Calculated properties

According to r²SCAN on HSE06 geometries, a F$_{\mathrm{C}}$ center in 4H-SiC (polytype 4H, quasicubic (k) C lattice site, defect charge +2, total spin 1/2, point group ≈ Cs) (remark: this charge is never the stable one) has a total carbon spin population of 0.18 electrons, a total fluorine spin population of 0.12 electrons and a total silicon spin population of 0.70 electrons.